Computed values

We ran PBEsol0 on Ba$_2$CaPbTi$_4$O$_{12}$ (space group I4/mmm) (remark: doubtful: it includes the strain energy of another functional's geometry) and found that its energy of mixing from BaCaTi2O6 and BaPbTi2O6 in the P4/mmm structure is 2.156 meV/atom.